Computed values

We ran DFT (r2SCAN) on Sr5NiPd2Zn2 (Pnma, no. 62) and found that its formation energy is -0.35 eV/atom.

We ran r2SCAN+rVV10 on germanium disulfide (GeS2) (I-43m, no. 217) and found that its magnetic moment is 0.00 μB/atom.

We ran DFT (r2SCAN) on the (011) surface plane of BiAlO3 (Pmc2_1, no. 26) and found that its surface energy is 1.07 J/m2.

We ran PBE0 on LiLa2LuSi2O8F2 (P2_1, no. 4) and found that its theoretical band gap is 7.36 eV.

When Ag6BiO8 (Fm-3m) is calculated with r2SCAN+rVV10, the theoretical band gap is 0.00 eV.

When the (001) surface plane of Hg2Cd2TeSe3 (P-4m2, no. 115) is calculated with r2SCAN+rVV10 (remark: may be polar), the surface energy is 1.24 J/m2.

We ran hybrid DFT (HSE06) on Li3CuS2 (Ibam) and found that its volume is 16.1 Å³/atom.

When the (10-13) surface of C14 Laves phase KAu2 (P63/mmc) is calculated with DFT (r2SCAN), the work function is 2.97 eV.